Calculated properties

* PdFe₂Co [P3m1]: MACE-MPA-0 (machine-learned potential) atomic volume 13 Å3/atom
* Ru₆Ge₂Si [P6̄], +0.5% isotropic strain within the (0001) plane: PW91 atomic volume 14 Å3/atom
* Cu₄In₃GaO₈ [P2/m], at 6 GPa: MACE-MPA-0 (machine-learned potential) atomic volume 13 Å3/atom
* CuPt-ordered Ga₀.₅Al₀.₅As: DFT (PBEsol) atomic volume 23 Å3/atom
* rock-salt ScBi [Fm-3m]: rev-vdW-DF2 atomic volume 28 Å3/atom
* Bi₂FeAlO₆ [R3]: DFT (PBEsol) (remark: not the ground state) atomic volume 12 Å3/atom
* LiNiO₂ [P4̄m2]: PET-OMat-S (machine-learned potential) atomic volume 10 Å3/atom
* BaSnZr₂O₆ [Pmm2]: PET-MAD-S 1.6 (machine-learned potential) atomic volume 15 Å3/atom